{"formula": "H* + WOF4* → HF* + WOF3* on Si-terminated tetragonal WSi2(112)", "xc": "rev-vdW-DF2", "d_TS(W-F), breaking bond [angstrom]": 2.16, "F–H distance in the transition state, forming bond [angstrom]": 1.23, "absolute value of the transition-state imaginary frequency, frozen slab [cm⁻¹]": 901, "q_Bader(ads) at the TS [e]": -0.41, "ΔZPE‡ (forward) [eV]": -0.10}
{"formula": "WOF4* + BH2* → WOF3* + BH2F* on W(110)", "xc": "rev-vdW-DF2", "d_TS(W-F), breaking bond [angstrom]": 2.35, "F–B distance in the transition state, forming bond [angstrom]": 1.96, "absolute value of the transition-state imaginary frequency, frozen slab [cm⁻¹]": 297, "q_Bader(ads) at the TS [e]": -1.89, "ΔZPE‡ (forward) [eV]": 0.02}